formula; space group; system; method; remark; result
(10-10)-oriented Cu4Ti3Ge2 surface; #189; 15.9 Å film; HSE; doubtful: it includes the strain energy of another functional's geometry; surface energy 2.06 J/m²
Rh2BaSi9; #2; neutral Va_Rh (site 1 of 2), 48-atom cell; HSE; -; calculated gap between filled and empty levels 0.000 eV
Pt3CaB; #187; C_B, 1 in 6; PET-OMAD-S (machine-learned potential); -; substitution energy 2.67 eV
(110)-oriented PdIrSi2 surface; #11; 8.8 Å film; HSE; -; work function 4.77 eV
(11-20)-oriented ordered LaTe0.75S0.25 surface; #166; 4.4 Å film; HSE; -; calculated band gap 0.00 eV
GaTi4C2As; #187; -; GGA-PBEsol; -; volume 13.1 Å³ per atom
Ti3Au5; P4/mmm; Nb substituting for Ti (next to 10 Au), 16.7% Nb; PBEsol+DMFT; -; "largest lasting moment of a d shell in the paramagnet 0.507 μB; largest instantaneous moment of a d shell 1.830 μB"
Ga2AuRh4Fe; #123; neutral Fe_Ga (next to 4 Fe and 8 Rh), 32-atom cell; r2SCAN-L; -; "density of states within about 0.4 eV of the Fermi level 0.708 states/eV per atom; spin polarisation near the Fermi level -2.39 %; net spin moment of the cell 22.44 μB; largest spin moment on one atom 3.118 μB"
Hf4CN; #109; P_N, 1 in 6; HSE; doubtful: it includes the strain energy of another functional's geometry; substitution energy 2.04 eV
ordered CsCl0.75Br0.25; #139; neutral Cl_Br, 32-atom cell; DD-RSH-CAM; -; "calculated widest gap near the Fermi level 7.971 eV; calculated gap between filled and empty levels 7.971 eV"
Ga2InTeSe2; #8; 2D sheet, 2 layers; MACE-MPA-0+D3(BJ) (machine-learned potential); -; cleavage energy 0.32 J/m²
Mg2CdZnTe4; R3m; -; MACE-MPA-0 (machine-learned potential); -; bulk modulus 37 GPa
In6GaN7; R-3; Hg substituting for In, 1 in 12; PET-OMAD-S+D3(BJ) (machine-learned potential); -; substitution energy 2.69 eV
AuCsS2; #127; -; r²SCAN; -; "hole mass (harmonic mean over directions) 1.174 m_e; shear modulus (Hill average) 13.24 GPa; Young's modulus (Hill average) 34.05 GPa; elastic constant C11 33.51 GPa; elastic constant C12 15.72 GPa; elastic constant C13 12.49 GPa"
Al3BP3As; #25; -; GGA-PBEsol; -; "hole mass (harmonic mean over directions) 0.399 m_e; shear modulus (Hill average) 51.79 GPa; Young's modulus (Hill average) 131.5 GPa; Poisson's ratio (Hill average) 0.269; Vickers hardness (empirical estimate) 7.821 GPa"
(100)-oriented Fe2Na2OSe2 surface; #139; 4.0 Å film; HSE12s; doubtful: it includes the strain energy of another functional's geometry; surface energy 0.63 J/m²